Computed values

| Crystal | Symmetry | System | Functional | Remark | Result |
|---|---|---|---|---|---|
| B19 MoRh | Pmma | averaged over orientations, single crystal with fully diffuse surfaces | RPBE + a Boltzmann size-effect model | not checked against measurements; its bulk resistivity comes from a calculation that missed its lab check; the lattice has imaginary phonons at 295 K in one or more functionals | thin-film resistivity at 295 K and 5 nm thickness 20.4 μΩ cm; thin-film resistivity at 295 K and 10 nm thickness 16.8 μΩ cm; thin-film resistivity at 295 K and 20 nm thickness 15.0 μΩ cm; thin-film resistivity at 295 K and 50 nm thickness 13.9 μΩ cm |
| D022 Al3V | I4/mmm | averaged over orientations, single crystal with fully diffuse surfaces, D022 structure | PBEsol + a Boltzmann size-effect model | not checked against measurements; its bulk resistivity comes from a calculation that missed its lab check | thin-film resistivity at 295 K and 5 nm thickness 104 μΩ cm; thin-film resistivity at 295 K and 10 nm thickness 71.9 μΩ cm; thin-film resistivity at 295 K and 20 nm thickness 53.4 μΩ cm; thin-film resistivity at 295 K and 50 nm thickness 40.8 μΩ cm |
| MgAg<sub>2</sub>In | Fm-3m | (110) top surface, current along [1-10], single crystal with fully diffuse surfaces | r2SCAN + a Boltzmann size-effect model | not checked against measurements; its bulk resistivity comes from a calculation that missed its lab check; the lattice has imaginary phonons at 295 K in one or more functionals | thin-film resistivity at 295 K and 5 nm thickness 13.8 μΩ cm; thin-film resistivity at 295 K and 10 nm thickness 10.2 μΩ cm; thin-film resistivity at 295 K and 20 nm thickness 8.16 μΩ cm |
| Pd<sub>2</sub>Be | I4/mmm | (101) top surface, current in that plane and perpendicular to [010], single crystal with fully diffuse surfaces | r2SCAN + a Boltzmann size-effect model | not checked against measurements; its bulk resistivity comes from a calculation that missed its lab check | thin-film resistivity at 295 K and 5 nm thickness 13.6 μΩ cm; thin-film resistivity at 295 K and 10 nm thickness 9.52 μΩ cm; thin-film resistivity at 295 K and 20 nm thickness 7.16 μΩ cm |
| calcium nickel nitride | P4<sub>2</sub>/mmc | (110) top surface, current in that plane and perpendicular to [1-10], single crystal with fully diffuse surfaces | r2SCAN + a Boltzmann size-effect model | not checked against measurements; its bulk resistivity comes from a calculation that missed its lab check | thin-film resistivity at 295 K and 5 nm thickness 627 μΩ cm; thin-film resistivity at 295 K and 10 nm thickness 393 μΩ cm; thin-film resistivity at 295 K and 20 nm thickness 258 μΩ cm |
| B27 titanium monosilicide | - | (010) top surface, current in that plane and perpendicular to [001], single crystal with fully diffuse surfaces | r2SCAN + a Boltzmann size-effect model | not checked against measurements; its bulk resistivity comes from a calculation that missed its lab check | thin-film resistivity at 295 K and 5 nm thickness 52.9 μΩ cm; thin-film resistivity at 295 K and 10 nm thickness 37.7 μΩ cm; thin-film resistivity at 295 K and 20 nm thickness 29.2 μΩ cm |
| LuOs2Si2 | I4/mmm | averaged over orientations, single crystal with fully diffuse surfaces | PBEsol + a Boltzmann size-effect model | not checked against measurements; its bulk resistivity comes from a calculation that missed its lab check | thin-film resistivity at 295 K and 5 nm thickness 28.1 μΩ cm; thin-film resistivity at 295 K and 10 nm thickness 22.5 μΩ cm; thin-film resistivity at 295 K and 20 nm thickness 19.6 μΩ cm; thin-film resistivity at 295 K and 50 nm thickness 17.9 μΩ cm |
| CaCu<sub>5</sub> | P6/mmm | (0001) top surface, current along [11-20], single crystal with fully diffuse surfaces | r2SCAN + a Boltzmann size-effect model | not checked against measurements; its bulk resistivity comes from a calculation that missed its lab check | thin-film resistivity at 295 K and 5 nm thickness 14.6 μΩ cm; thin-film resistivity at 295 K and 10 nm thickness 11.3 μΩ cm; thin-film resistivity at 295 K and 20 nm thickness 9.34 μΩ cm |
| MoPt<sub>2</sub> | Immm | (010) top surface, current in that plane and perpendicular to [100], single crystal with fully diffuse surfaces | PBEsol + a Boltzmann size-effect model | not checked against measurements; its bulk resistivity comes from a calculation that missed its lab check; the lattice has imaginary phonons at 295 K in one or more functionals | thin-film resistivity at 295 K and 5 nm thickness 42.7 μΩ cm; thin-film resistivity at 295 K and 10 nm thickness 33.9 μΩ cm; thin-film resistivity at 295 K and 20 nm thickness 29.2 μΩ cm |
| Heusler Pd<sub>2</sub>ScAl | Fm-3m | (001) top surface, current in that plane and perpendicular to [110], single crystal with fully diffuse surfaces | r2SCAN + a Boltzmann size-effect model | not checked against measurements; its bulk resistivity comes from a calculation that missed its lab check; the lattice has imaginary phonons at 295 K in one or more functionals | thin-film resistivity at 295 K and 5 nm thickness 27.1 μΩ cm; thin-film resistivity at 295 K and 10 nm thickness 24.0 μΩ cm; thin-film resistivity at 295 K and 20 nm thickness 22.5 μΩ cm |
| TaPd<sub>2</sub> | Immm | averaged over orientations, single crystal with fully diffuse surfaces | PBEsol + a Boltzmann size-effect model | not checked against measurements; its bulk resistivity comes from a calculation that missed its lab check | thin-film resistivity at 295 K and 5 nm thickness 28.7 μΩ cm; thin-film resistivity at 295 K and 10 nm thickness 22.6 μΩ cm; thin-film resistivity at 295 K and 20 nm thickness 19.3 μΩ cm; thin-film resistivity at 295 K and 50 nm thickness 17.3 μΩ cm |
| AlB2-type vanadium diboride | P6/mmm | (11-20) top surface, current along [0001], single crystal with fully diffuse surfaces | r2SCAN + a Boltzmann size-effect model | not checked against measurements; its bulk resistivity comes from a calculation that missed its lab check | thin-film resistivity at 295 K and 5 nm thickness 12.1 μΩ cm; thin-film resistivity at 295 K and 10 nm thickness 9.26 μΩ cm; thin-film resistivity at 295 K and 20 nm thickness 7.75 μΩ cm |
| AuCd-type MoPt | - | (001) top surface, current along [010], single crystal with fully diffuse surfaces | r2SCAN + a Boltzmann size-effect model | not checked against measurements; its bulk resistivity comes from a calculation that missed its lab check | thin-film resistivity at 295 K and 5 nm thickness 16.9 μΩ cm; thin-film resistivity at 295 K and 10 nm thickness 15.4 μΩ cm; thin-film resistivity at 295 K and 20 nm thickness 14.5 μΩ cm |
| B2 osmium monosilicide | - | averaged over orientations, single crystal with fully diffuse surfaces | RPBE + a Boltzmann size-effect model | not checked against measurements; its bulk resistivity comes from a calculation that missed its lab check | thin-film resistivity at 295 K and 5 nm thickness 19.0 μΩ cm; thin-film resistivity at 295 K and 10 nm thickness 12.7 μΩ cm; thin-film resistivity at 295 K and 20 nm thickness 9.03 μΩ cm; thin-film resistivity at 295 K and 50 nm thickness 6.55 μΩ cm |
| MgIn<sub>3</sub> | Pm-3m | (110) top surface, current in that plane and perpendicular to [001], single crystal with fully diffuse surfaces | r2SCAN + a Boltzmann size-effect model | not checked against measurements; its bulk resistivity comes from a calculation that missed its lab check | thin-film resistivity at 295 K and 5 nm thickness 17.7 μΩ cm; thin-film resistivity at 295 K and 10 nm thickness 13.0 μΩ cm; thin-film resistivity at 295 K and 20 nm thickness 10.4 μΩ cm |
| WRh<sub>3</sub> | P6<sub>3</sub>/mmc | (11-20) top surface, current along [0001], single crystal with fully diffuse surfaces | r2SCAN + a Boltzmann size-effect model | not checked against measurements; its bulk resistivity comes from a calculation that missed its lab check | thin-film resistivity at 295 K and 5 nm thickness 23.7 μΩ cm; thin-film resistivity at 295 K and 10 nm thickness 21.5 μΩ cm; thin-film resistivity at 295 K and 20 nm thickness 20.1 μΩ cm |
| dihafnium silicide | I4/mcm | (111) top surface, current along [10-1], single crystal with fully diffuse surfaces | r2SCAN + a Boltzmann size-effect model | not checked against measurements; its bulk resistivity comes from a calculation that missed its lab check | thin-film resistivity at 295 K and 5 nm thickness 55.0 μΩ cm; thin-film resistivity at 295 K and 10 nm thickness 41.3 μΩ cm; thin-film resistivity at 295 K and 20 nm thickness 33.6 μΩ cm |
| CaRh<sub>2</sub>Ge<sub>2</sub> | I4/mmm | (100) top surface, current in that plane and perpendicular to [010], single crystal with fully diffuse surfaces | r2SCAN + a Boltzmann size-effect model | not checked against measurements; its bulk resistivity comes from a calculation that missed its lab check | thin-film resistivity at 295 K and 5 nm thickness 18.1 μΩ cm; thin-film resistivity at 295 K and 10 nm thickness 13.9 μΩ cm; thin-film resistivity at 295 K and 20 nm thickness 11.4 μΩ cm |
| Ca<sub>2</sub>MgPd<sub>2</sub> | Immm | (010) top surface, current in that plane and perpendicular to [100], single crystal with fully diffuse surfaces | r2SCAN + a Boltzmann size-effect model | not checked against measurements; its bulk resistivity comes from a calculation that missed its lab check | thin-film resistivity at 295 K and 5 nm thickness 21.3 μΩ cm; thin-film resistivity at 295 K and 10 nm thickness 15.3 μΩ cm; thin-film resistivity at 295 K and 20 nm thickness 11.9 μΩ cm |
| lutetium monosilicide | Cmcm | (011) top surface, current in that plane and perpendicular to [100], single crystal with fully diffuse surfaces | r2SCAN + a Boltzmann size-effect model | not checked against measurements; its bulk resistivity comes from a calculation that missed its lab check | thin-film resistivity at 295 K and 5 nm thickness 75.0 μΩ cm; thin-film resistivity at 295 K and 10 nm thickness 51.2 μΩ cm; thin-film resistivity at 295 K and 20 nm thickness 39.3 μΩ cm |
| fluorite-type nickel disilicide | - | averaged over orientations, single crystal with fully diffuse surfaces | r2SCAN + a Boltzmann size-effect model | not checked against measurements; its bulk resistivity comes from a calculation that missed its lab check | thin-film resistivity at 295 K and 5 nm thickness 25.5 μΩ cm; thin-film resistivity at 295 K and 10 nm thickness 18.7 μΩ cm; thin-film resistivity at 295 K and 20 nm thickness 15.1 μΩ cm; thin-film resistivity at 295 K and 50 nm thickness 12.8 μΩ cm |
| ZrCo<sub>2</sub>Si<sub>2</sub> | I4/mmm | averaged over orientations, single crystal with fully diffuse surfaces | r2SCAN + a Boltzmann size-effect model | not checked against measurements; its bulk resistivity comes from a calculation that missed its lab check | thin-film resistivity at 295 K and 5 nm thickness 28.0 μΩ cm; thin-film resistivity at 295 K and 10 nm thickness 21.1 μΩ cm; thin-film resistivity at 295 K and 20 nm thickness 17.4 μΩ cm; thin-film resistivity at 295 K and 50 nm thickness 15.2 μΩ cm |
| D011 Al<sub>3</sub>Ni | - | (101) top surface, current in that plane and perpendicular to [010], single crystal with fully diffuse surfaces | r2SCAN + a Boltzmann size-effect model | not checked against measurements; its bulk resistivity comes from a calculation that missed its lab check | thin-film resistivity at 295 K and 5 nm thickness 30.7 μΩ cm; thin-film resistivity at 295 K and 10 nm thickness 23.5 μΩ cm; thin-film resistivity at 295 K and 20 nm thickness 19.2 μΩ cm |
| elemental magnesium | I4/mmm | (101) top surface, current in that plane and perpendicular to [11-1], single crystal with fully diffuse surfaces | r2SCAN + a Boltzmann size-effect model | in this method it relaxed into a higher symmetry; the lattice has imaginary phonons at 295 K in one or more functionals | thin-film resistivity at 295 K and 5 nm thickness 10.6 μΩ cm; thin-film resistivity at 295 K and 10 nm thickness 7.10 μΩ cm; thin-film resistivity at 295 K and 20 nm thickness 5.20 μΩ cm |
| ZrAu<sub>3</sub> | Pmmn | averaged over orientations, single crystal with fully diffuse surfaces, with the a axis shorter than b | PBEsol + a Boltzmann size-effect model | not checked against measurements; its bulk resistivity comes from a calculation that missed its lab check | thin-film resistivity at 295 K and 5 nm thickness 44.3 μΩ cm; thin-film resistivity at 295 K and 10 nm thickness 36.2 μΩ cm; thin-film resistivity at 295 K and 20 nm thickness 32.1 μΩ cm; thin-film resistivity at 295 K and 50 nm thickness 29.8 μΩ cm |
| LaPd<sub>2</sub>Si<sub>2</sub> | I4/mmm | (110) top surface, current in that plane and perpendicular to [1-11], single crystal with fully diffuse surfaces | r2SCAN + a Boltzmann size-effect model | not checked against measurements; its bulk resistivity comes from a calculation that missed its lab check | thin-film resistivity at 295 K and 5 nm thickness 32.4 μΩ cm; thin-film resistivity at 295 K and 10 nm thickness 26.7 μΩ cm; thin-film resistivity at 295 K and 20 nm thickness 23.7 μΩ cm |
| face-centered cubic metallic silver | - | (111) top surface, current in that plane and perpendicular to [10-1], single crystal with fully diffuse surfaces | r2SCAN + a Boltzmann size-effect model | - | thin-film resistivity at 295 K and 5 nm thickness 7.60 μΩ cm; thin-film resistivity at 295 K and 10 nm thickness 4.92 μΩ cm; thin-film resistivity at 295 K and 20 nm thickness 3.44 μΩ cm |
| Heusler LiAg<sub>2</sub>In | - | (001) top surface, current along [110], single crystal with fully diffuse surfaces | r2SCAN + a Boltzmann size-effect model | not checked against measurements; its bulk resistivity comes from a calculation that missed its lab check | thin-film resistivity at 295 K and 5 nm thickness 17.8 μΩ cm; thin-film resistivity at 295 K and 10 nm thickness 12.8 μΩ cm; thin-film resistivity at 295 K and 20 nm thickness 10.0 μΩ cm |
| C49 titanium disilicide | Cmcm | (011) top surface, current along [100], single crystal with fully diffuse surfaces | r2SCAN + a Boltzmann size-effect model | not checked against measurements; its bulk resistivity comes from a calculation that missed its lab check | thin-film resistivity at 295 K and 5 nm thickness 31.2 μΩ cm; thin-film resistivity at 295 K and 10 nm thickness 23.0 μΩ cm; thin-film resistivity at 295 K and 20 nm thickness 18.4 μΩ cm |
| LiCu<sub>2</sub>Ge | Fm-3m | (110) top surface, current in that plane and perpendicular to [1-10], single crystal with fully diffuse surfaces | r2SCAN + a Boltzmann size-effect model | not checked against measurements; its bulk resistivity comes from a calculation that missed its lab check | thin-film resistivity at 295 K and 5 nm thickness 15.2 μΩ cm; thin-film resistivity at 295 K and 10 nm thickness 11.5 μΩ cm; thin-film resistivity at 295 K and 20 nm thickness 9.40 μΩ cm |
| Re<sub>2</sub>C | P6<sub>3</sub>/mmc | (0001) top surface, current in that plane and perpendicular to [11-20], single crystal with fully diffuse surfaces | r2SCAN + a Boltzmann size-effect model | not checked against measurements; its bulk resistivity comes from a calculation that missed its lab check | thin-film resistivity at 295 K and 5 nm thickness 26.5 μΩ cm; thin-film resistivity at 295 K and 10 nm thickness 18.8 μΩ cm; thin-film resistivity at 295 K and 20 nm thickness 14.8 μΩ cm |
| theta-CuGa<sub>2</sub> | - | averaged over orientations, single crystal with fully diffuse surfaces | r2SCAN + a Boltzmann size-effect model | not checked against measurements; its bulk resistivity comes from a calculation that missed its lab check | thin-film resistivity at 295 K and 5 nm thickness 17.3 μΩ cm; thin-film resistivity at 295 K and 10 nm thickness 12.5 μΩ cm; thin-film resistivity at 295 K and 20 nm thickness 9.91 μΩ cm; thin-film resistivity at 295 K and 50 nm thickness 8.32 μΩ cm |